DFT results

When Rb₂KLuI₆ in Fm3̄m, #225 is calculated with r2SCAN+rVV10, the electron effective mass is 1.20 m_0.
When ZnMoO4 in C2/c is calculated with r2SCAN+rVV10, the electron effective mass is 3.30 m_0.